Calculated properties

tetragonal Hf-In-Ga compound Hf<sub>9</sub>InGa<sub>26</sub> in I-4m2, tetragonal; HSE06; density of states N(E) averaged over approximately E<sub>F</sub> ± 0.4 eV: 0.218 states/eV per atom
orthorhombic zirconium tin selenide ZrSnSe<sub>4</sub> in Imm2, orthorhombic, two-dimensional (2D) nanosheet, 1 ML; r2SCAN+rVV10; energy of cleavage: 0.30 J/m^2
cubic Y-Mn-Co compound YMnCo<sub>4</sub> in F-43m, cubic, neutral Co vacancy (VCo), 24-site supercell; PBEsol; density of states N(E) averaged over approximately E<sub>F</sub> ± 0.4 eV: 1.064 states/eV per atom; spin polarization P close to the Fermi level: -55.45 %; maximum local spin moment: 3.685 Bohr magnetons
CaC2-type barium peroxide, (100) facet, 3.8-Å-thick slab; TASK; E<sub>vac</sub> − E<sub>VBM</sub>: 3.85 eV
tetragonal Zr-Ga-In compound Zr<sub>5</sub>GaIn<sub>2</sub> in I4/mcm, tetragonal; PBEsol; calculated VBM–CBM gap: 0.00 eV
tetragonal W-Mo compound W<sub>2</sub>Mo in I4/mmm, tetragonal, (100) facet, 11.0-Å-thick slab; HSE03; workfunction: 3.95 eV
MgZn2F6 in P-31m, (10-10) surface, 8.8 Å film; PBEsol; calculated VBM–CBM gap: 4.37 eV
hexagonal vanadium nickel germanide VNi<sub>6</sub>Ge<sub>6</sub> in P6/mmm, hexagonal, (10-11) facet, 3.8-Å-thick slab; r2SCAN; density of states N(E) averaged over approximately E<sub>F</sub> ± 0.2 eV: 0.653 states/eV per atom; spin polarization P close to the Fermi level: 10.38 %; maximum local spin moment: 2.547 Bohr magnetons
monoclinic Pb<sub>5</sub>SSe<sub>2</sub>Te<sub>2</sub> in C2/m, monoclinic; WC (remark: doubtful); hole conductivity effective mass (directional harmonic mean): 0.129 mₑ
orthorhombic dicalcium cuprate (Ca<sub>2</sub>CuO<sub>3</sub>) in Immm, orthorhombic, substitutional Zr impurity at the Cu site (ZrCu), with 20% zirconium; PBEsol; density of states N(E) averaged over approximately E<sub>F</sub> ± 0.4 eV: 0.250 states/eV per atom
Rb2Co2NiS4 in Fmmm; PBEsol; lowest Γ-point phonon frequency excluding acoustic modes (imaginary reported as negative): 67.89 1/cm
triclinic IrCs<sub>4</sub>S<sub>2</sub>O<sub>2</sub> in P-1, triclinic; SevenNet-0 (machine-learned potential); θ<sub>D</sub>^el: 134.1 K
Pt4Se3S in P-1; HSE06; enthalpy of formation: -0.52 eV/atom
YVO4 in I41/amd, Ni substituting for V, 1 in 8; r2SCAN+rVV10; net magnetic moment of the simulation cell (spin only): 5 Bohr magnetons; maximum local spin moment: 2.193 Bohr magnetons
tetragonal sodium indium bromide Na<sub>4</sub>InBr<sub>5</sub> in I4/m, tetragonal, (100) facet, 14.4-Å-thick slab; LDA; E<sub>vac</sub> − E<sub>VBM</sub>: 4.62 eV
Zr2IrPtSi2 in Pmn21, (100) surface, 3.9 Å film; r2SCAN; avg. NN distance r<sub>NN</sub>: 2.497 Å; separation of the film's two opposite outermost atomic planes: 2.602 Å; minimum atomic pair distance r<sub>min</sub>: 2.430 Å
tetragonal uranium nickel arsenide UNiAs<sub>2</sub> in P4/nmm, tetragonal; r2SCAN; density of states N(E) averaged over approximately E<sub>F</sub> ± 0.4 eV: 0.860 states/eV per atom; spin polarization P close to the Fermi level: -1.00 %; maximum local spin moment: 2.027 Bohr magnetons
monoclinic In<sub>5</sub>AsSb<sub>4</sub> in Cm, monoclinic, neutral As antisite on the In site (AsIn) (next to 2 As and 2 Sb), 30-site supercell; PBEsol; calculated energy gap between occupied and unoccupied states: 0.177 eV
cubic trititanium aluminide (Ti<sub>3</sub>Al) in Pm-3n, cubic, substitutional Cd impurity at the Al site (CdAl), sublattice concentration 1/8; PBEsol; density of states N(E) averaged over approximately E<sub>F</sub> ± 0.4 eV: 1.374 states/eV per atom
hexagonal Ti-Rh compound TiRh<sub>3</sub> in P6<sub>3</sub>/mmc, hexagonal, substitutional Ru impurity at the Rh site (RuRh), sublattice concentration 1/18; PBEsol; substitutional energy: 0.59 eV
orthorhombic Bi<sub>3</sub>AgO<sub>4</sub>Br<sub>2</sub> in Amm2, orthorhombic, substitutional Ge impurity at the Bi site (GeBi) (site 2 of 3), sublattice concentration 1/9; HSE06; length of lattice vector a: 5.522 Å; lattice parameter b: 5.538 Å; cell parameter along the c axis: 12.70 Å; ⟨d<sub>NN</sub>⟩ (dopant site, 4-fold coordination): 1.904 Å; change in cell volume per atom: -1.236 %
monoclinic magnesium cadmium selenide Mg<sub>3</sub>Cd<sub>5</sub>Se<sub>8</sub> in Pm, monoclinic, substitutional As impurity at the Se site (AsSe) (site 6 of 6), sublattice concentration 1/16; PBEsol; net magnetic moment of the simulation cell (spin only): 0.999 Bohr magnetons; maximum local spin moment: 0.255 Bohr magnetons
tetragonal Ba<sub>4</sub>PBiO in I4mm, tetragonal; MACE-MPA-0 (machine-learned potential); average volume per atom: 35.6 Å3/atom
orthorhombic Hg<sub>8</sub>CdZnS<sub>4</sub>Se<sub>6</sub> in C222, orthorhombic; r2SCAN; calculated VBM–CBM gap: 0.00 eV
orthorhombic tantalum vanadium germanide TaV<sub>2</sub>Ge<sub>6</sub> in C222, orthorhombic, (001) facet, 19.8-Å-thick slab; PBEsol+DMFT; largest lasting magnetic moment of any d shell in the paramagnetic regime: 1.544 Bohr magnetons; maximum instantaneous local moment of a d shell: 2.415 Bohr magnetons; quasi-particle mass in units of the bare band mass: 1.794
lead(II) telluride (PbTe), (11-20)-cut slab, approx. thickness 11 Å, Ge instead of the outermost Pb; HISS; E<sub>vac</sub> − E<sub>VBM</sub>: 4.93 eV
rhombohedral titanium aluminum carbide Ti<sub>2</sub>AlC in R3m, rhombohedral, substitutional vanadium impurity at the Ti site (site 1 of 2), sublattice concentration 1/14; r2SCAN+D3(BJ)-ATM; substitutional energy: 0.43 eV
orthorhombic cadmium zinc telluride CdZn<sub>3</sub>Te<sub>4</sub> in Pmm2, orthorhombic, neutral Te vacancy (VTe) (next to 2 Cd and 2 Zn), 32-atom cell, μ<sub>i</sub> = μ<sub>i</sub>(pure element); SCAN+rVV10 (remark: doubtful: it includes the strain energy of another functional's geometry); ΔE<sub>f</sub>: 2.49 eV
tetragonal Ta-Cu compound TaCu in P4/nmm, tetragonal, (110) facet, 7.9-Å-thick slab; HSE06 (remark: doubtful: it includes the strain energy of another functional's geometry); surface energy: 2.21 J/m^2
cubic Ba-Sr-Hg compound BaSrHg<sub>4</sub> in F-43m, cubic; r2SCAN; length of lattice vector a: 8.874 Å; density: 9.763 g/cm³; avg. NN distance r<sub>NN</sub>: 3.314 Å; average distance d<sub>avg</sub> from Hg to the 6 nearest atoms: 3.138 Å
monoclinic Ga<sub>4</sub>In<sub>3</sub>PAs<sub>6</sub> in Cm, monoclinic, substitutional Ge impurity at the As site (GeAs) (site 5 of 6), with 8.33% germanium; r2SCAN; calculated largest eigenvalue gap in the neighborhood of the Fermi level: 0.221 eV; calculated energy gap between occupied and unoccupied states: 0.000 eV
YAg5Al7 in C2, neutral Ag vacancy (next to 4 Ag and 6 Al), 26-atom cell; r2SCAN; density of states N(E) averaged over approximately E<sub>F</sub> ± 0.4 eV: 0.256 states/eV per atom